First-principles data

Crystal & Space group & Theory & Remark & Formation energy per atom [eV/atom] \\
\hline
In$_{4}$SiGeS$_{2}$Te$_{4}$ & Amm2, orthorhombic & r²SCAN-L & doubtful: it includes the strain energy of another functional's geometry & -0.21 \\
W3Mo3Rh2 & P-4m2 & r²SCAN+SOC & - & 0.15 \\
RhCu$_{2}$Zn$_{4}$ intermetallic & I4/mmm, tetragonal & GGA-PBEsol & - & -0.19 \\
hafnium vanadium silicide Hf$_{3}$VSi$_{4}$ & Pmmm, orthorhombic & HSE & - & -0.39 \\
calcium magnesium titanium oxide CaMgTi$_{2}$O$_{6}$ & R3, rhombohedral & r²SCAN & - & -3.35 \\
scandium indium yttrium nitride Sc$_{3}$InYN$_{5}$ & Imm2, orthorhombic & r²SCAN+SOC & - & -1.65 \\
Al$_{4}$BSb$_{5}$ & R3m, rhombohedral & rev-vdW-DF2 & - & 0.02 \\
ZnPdCuSn intermetallic & I$\bar{4}$m2, tetragonal & MACE-MPA-0 (machine-learned potential) & - & -0.22 \\